Calculated properties

Cu in Fm-3m, C-C pair (interstitial C), 108-site supercell, 2.83 Å apart, sharing 2 host neighbours, each C beside 6 Cu
functional: r2SCAN meta-GGA
change in the relaxation volume on pairing: 0.2 Å³
largest displacement of a host atom: 0.19 Å
Bader charge of C: -0.92 e
shortest C-Cu distance: 1.87 Å

Ir in Fm-3m, O-O pair (O off-centre on a vacant Ir site), 108-site supercell, 3.05 Å apart, on lattice sites 3.85 Å apart, sharing no host neighbours, each O beside 3 Ir
functional: r2SCAN meta-GGA
change in the relaxation volume on pairing: 0.8 Å³
largest displacement of a host atom: 0.13 Å
Bader charge of O: -0.80 e
shortest O-Ir distance: 1.99 Å
displacement of O off the lattice site: 1.17 Å

elemental rhodium in Fm-3m, No. 225, pair of nitrogen and oxygen interstitials, 108-atom host supercell, solutes separated by 4.14 Å, no host atom adjacent to both, 6 rhodium atoms around N and 4 around O
functional: r2SCAN meta-GGA
change in the relaxation volume on pairing: -0.2 Å³
largest displacement of a host atom: 0.27 Å
Bader charge of N: -0.88 e
shortest N-Rh distance: 2.00 Å
Bader charge of O: -0.85 e
shortest O-Rh distance: 1.91 Å

aluminium in Fm-3m, No. 225, pair of substitutional manganese (replacing aluminum) and interstitial hydrogen atoms, 4.36 Å pair in a 108-site cell, 1 host atom common to both first shells, H–Al coordination number 4
functional: r2SCAN meta-GGA
change in the relaxation volume on pairing: -0.1 Å³
largest displacement of a host atom: 0.16 Å
Bader charge of Mn: -0.36 e
shortest Mn-Al distance: 2.71 Å
displacement of Mn off the lattice site: 0.03 Å
Bader charge of H: -1.16 e